r2SCAN predicts that Sr4Ge5Si2 in P2/m, #10 has a formation energy of -0.50 eV per atom. r²SCAN+rVV10 gives Tl3GaTh2Te6 in C2/m an occupation n_6s per Tl atom of 1.9, a band center ε_6s − E_VBM of occupied Tl states of -5.41 eV, an occupation n_6p per Tl atom of 1.1, an occupation n_4s per Ga atom of 1.9, a band center ε_4s − E_VBM of occupied Ga states of -3.98 eV and an occupation n_4p per Ga atom of 1.3.